DFT results

Q: What does harmonic transition-state theory on r²SCAN+rVV10//rev-vdW-DF2 give for the elementary step CH₂CH* + * → CH₂C* + H* on Ir(211) (remark: the same calculation in rev-vdW-DF2 missed its lab check on barriers)?
A: The lg(k_fwd/s⁻¹) at 200 °C is 8.5, the lg(k_fwd/s⁻¹) at 300 °C is 9.2, the lg(k_fwd/s⁻¹) at 400 °C is 9.8 and the log₁₀(k_−1/s⁻¹), reverse step, per site with θ = 1 for each reacting adsorbate, T = 300 °C is 6.1.